Computed values

hexagonal AlN(10-10) with a rhombohedral PtTe(0001) overlayer | r2SCAN+rVV10 with HSE06 band edges (remark: this method failed a lab check: a barrier's change between two metals on one substrate) | n-type Schottky barrier 3.63 eV | p-type Schottky barrier 2.01 eV
CaSi/BP(110) Schottky junction | r2SCAN with HSE06 band edges (remark: this method failed a lab check: a barrier's change between two contacts on one III–V crystal; this method failed a lab check: a barrier's change between two nitrides or other such compounds on Si or Ge) | n-type Schottky barrier 1.06 eV | p-type Schottky barrier 0.885 eV
Zr on SiGe(001) | r2SCAN with HSE06 band edges | n-type Schottky barrier 0.309 eV | p-type Schottky barrier 0.725 eV
rhombohedral Al2O3(0001) with a cubic Co2MnSi(111) overlayer | r2SCAN+rVV10 with HSE06 band edges (remark: this method failed a lab check: a barrier's change between two metals on one substrate) | n-type Schottky barrier 3.21 eV | p-type Schottky barrier 4.98 eV